beta-BeO / r²SCAN / E_form -2.96 eV/atom [experimental value: BeO (α, P63mc): formation enthalpy -145.4 kcal/mol (298 K)]
tetragonal AlAgSiS4 in I-4 / HSE / E_form -0.82 eV/atom